r2SCAN, against HSE06's band edges predicts that Si-site B in Ge3Si9N16 (P-6, hexagonal) has an ionisation energy EA of the boron acceptor measured from the valence-band edge of 1.25 eV and a depth of the defect's deepest level from the nearer band edge of 1.25 eV.